compound & space group & case & functional & remark & result \\
\hline
monoclinic zirconium dioxide & - & O–Cl defect pair ($\mathrm{O_{i}}$–$\mathrm{Cl_{O}}$), charge -2, spin 1/2, on the O site with 3 Zr at a mean 2.09 Å, about C1 symmetry, nucleus: O with 3 Zr at 2.10 to 2.19 Å and 1 O at 2.37 Å, part of the defect, 3.4 Å from the atom with the most spin & DD-PBE0 on HSE06 geometries & - & isotropic ¹⁷O hyperfine coupling a -3.23 MHz; axial ¹⁷O hyperfine coupling b (A∥ = a + 2b) -0.87 MHz; quadrupole coupling eQVzz/h of ¹⁷O -1.74 MHz; net spin on the atom (in its Voronoi cell) 0.009 electrons \\
α-aluminum oxide & R$\bar{3}$c, rhombohedral & H–Hf defect pair ($\mathrm{H_{i}}$–$\mathrm{Hf_{Al}}$), charge -1, spin 1/2, about C1 symmetry, nucleus: O with 3 Al at 1.83 to 1.88 Å and 1 Hf at 2.07 Å, 2.07 Å from the atom with the most spin & r2SCAN on HSE06 geometries & in a test radical the isotropic part was over 25% off the all-electron value & isotropic ¹⁷O hyperfine coupling a -6.71 MHz; axial ¹⁷O hyperfine coupling b (A∥ = a + 2b) -6.02 MHz \\
monoclinic hafnia & P2$_1$/c, monoclinic & Ag atom occupying a Hf lattice site ($\mathrm{Ag_{Hf}}$), charge -2, spin 1/2, about C1 symmetry, nucleus: O with 3 Hf at 2.13 to 2.19 Å and 1 Ag at 2.23 Å, 2.23 Å from the atom with the most spin & r2SCAN on HSE06 geometries & in a test radical the isotropic part was over 25% off the all-electron value & isotropic ¹⁷O hyperfine coupling a -52.1 MHz; axial ¹⁷O hyperfine coupling b (A∥ = a + 2b) -19.8 MHz \\
hexagonal La2O3 & P-3m1 & Mn on La's site, charge 0, spin 2, about C1 symmetry, nucleus: O with 1 Mn at 1.89 Å and 3 La at 2.41 to 2.53 Å, 1.89 Å from the atom with the most spin, mean of 2 alike & r2SCAN on HSE06 geometries & in a test radical the isotropic part was over 25% off the all-electron value & isotropic ¹⁷O hyperfine coupling a -1.97 MHz; axial ¹⁷O hyperfine coupling b (A∥ = a + 2b) 2.42 MHz \\